Calculated properties

Calculations on Mn<sub>4</sub>WTa<sub>5</sub> (P4/mmm, No. 123) with WC yield a density of states within about 0.2 eV of the Fermi energy of 0.515 states/eV per atom.
Calculations on Ga<sub>2</sub>PdF<sub>5</sub> (P4/mmm, No. 123) with vdW-DF-cx yield a density of states within about 0.2 eV of the Fermi energy of 0.067 states/eV per atom.